Simulation summary

r2SCAN+rVV10 predicts that the reaction Zn-O-H* + SiH(NMe2)3 → Zn-O-SiH(NMe2)2* + HNMe2 (next cycle's ligand exchange; following O-H* + ZnMe2 → O-ZnMe* + CH4 and then O-ZnMe* + H2O → O-Zn(OH)* + CH4; the grafted Zn is bonded to one O and one OH of the surface) on (101) surface of α-cristobalite SiO2 with 4.9 Q³ silanols per nm² (1.63 nm² cell) (remark: this method missed its lab check on barriers; a higher saddle may lie on the way; the barrier may be largely the molecule's release from another site; the by-product is still bonded; the reference surface relaxed to a lower form) has a reverse barrier (from the adsorbed products) of 0.06 eV.
HSE predicts that a Si dangling bond with three C back bonds near the interface of SiO2 on 4H-SiC{0001} polar faces (0.8 Å into the 4H-SiC from interface 1, the Si face, (0001), of 4H-SiC against SiO2, total charge +1, reaction: Si-F → bare Si + F in a nearby bond) (remark: one path at one site in one model; the bonds that change differ from those named; an end point may not be fully relaxed; not checked against measurements) has a reverse barrier of 1.95 eV.
RPBE//r2SCAN+rVV10 gives the etch step (*Si)SiCl3 + H2O(g) → *SiH + SiCl3(OH)(g) (H2O breaking the last Si-Si back bond; once the site has reacted with 2 Cl2) on Si(100)-(2×1):Cl with one Cl per dimer atom (1.18 nm² cell) (remark: r2SCAN+rVV10 missed its lab check on barriers; includes the strain of a crowded layer; may include the relief of strain in an etched pit; the saddle covers only part of the step; the saddle may be that of another motion) a reverse barrier (from the adsorbed products) of 4.99 eV.
LC-ωPBE predicts that an unsaturated bond on a Ge atom bonded to three other Ge atoms, close to the interface of GeO2 on Ge(001) (1.5 Å into the Ge from interface 2, total charge 0, reaction: Ge• + H2O → Ge-OH + H) (remark: one path at one site in one model; the end is hardly a minimum; the climb out of an intermediate well exceeds this barrier; more than one step, with one saddle converged; not checked against measurements) has a reverse barrier of 0.09 eV.
rev-vdW-DF2//r2SCAN+rVV10 gives the etch step (*Ge)SiCl3 + Cl(g) → *Ge• + SiCl4(g) (Cl• breaking the last Si-Ge back bond, from the Si side; once the site has reacted with 2 Cl2) on Si0.5Ge0.5(100)-(2×1), with one Cl on each dimer atom (at a site where one Si atom starts bonded to Cl at 2.07, Cl at 2.07, Cl at 2.09, Cl at 2.68, Ge at 2.55 Å, 1.22 nm² cell) (remark: r2SCAN+rVV10 missed its lab check on barriers; includes the strain of a crowded layer; one random arrangement of the alloy; other bonds change too; semilocal DFT tends to lower or remove radicals' barriers) a reverse barrier (from the adsorbed products) of 4.33 eV.
rev-vdW-DF2//r2SCAN+rVV10 predicts that the reaction SiH3* → SiH2* + H* (decomposition of an adsorbed fragment; the group's H moves to a surface N atom that is two bonds from its site, and its Si atom bonds to a surface In atom that is three or more bonds from its site) at two bonded surface atoms (In-H and N-SiH3) on otherwise clean InN(10-10) (1.61 nm² cell) (remark: r2SCAN+rVV10 missed its lab check on barriers; other bonds change too; the product isn't quite the equation's) has a reverse barrier of 0.88 eV.